According to PBEsol+D3, CdMgZnO3 (Cmc21) (remark: doubtful: it includes the strain energy of another functional's geometry) has an energy of mixing from CdZn2O3 and CdMg2O3 in the P21 structure of -4.109 meV/atom. According to DFT (r2SCAN), Cd2Mg3ZnO6 (Cm) (remark: doubtful: it includes the strain energy of another functional's geometry) has an energy of mixing from CdZn2O3 and CdMg2O3 in the P21 structure of -2.646 meV/atom.